* W2Mo2SeTe7 in Cm, +1% biaxial strain in the (100) plane: rev-vdW-DF2 cell volume per atom 25.2 A^3/atom
* scheelite-type barium tungstate in I41/a, -1.5% biaxial strain parallel to (001): DFT-PBEsol cell volume per atom 16.3 A^3/atom
* C2N2O6S2 in C2/c: rVV10 cell volume per atom 12.9 A^3/atom
* PbSnZnSe3 in I4mm: BEEF-vdW cell volume per atom 27.6 A^3/atom